First-principles data

We ran DFT-HSE06 on an O atom (bonded to 1 N at 1.19 Å; bonded to the added N; 0.9 Å into the amorphous SiO2 from the interface) at an O vacancy with added N (charge +3; 0.6 Å into the amorphous SiO2 from the interface) in a stack of m-HfO2(001) on a-SiO2 (remark: one small model of the interface; includes a wider rearrangement of the stack; atoms move off their sites; the atoms were relaxed in a higher electronic state) and found that its O IAO charge (ground state) is -0.12 e.
We ran DFT-HSE06 on an O atom (bonded to 3 In at 2.07 to 2.15 Å; 2.4 Å from the defect's centre; 2.6 Å into the amorphous InGaZn4O7 from the interface) at an O vacancy (charge 0; 1.4 Å into the amorphous InGaZn4O7 from the interface) in a stack of a-Al2O3/a-InGaZn4O7 stack (remark: one small model of the interface) and found that its O IAO charge (ground state) is -0.88 e.